| Compound | Symmetry | System | Functional | Adsorption energy of whole N2 by a learned potential, which relaxed the structures [eV] |
|---|---|---|---|---|
| Co3Ni2Al5 | R-3m | (11-20) surface | PET-MAD | -0.34 |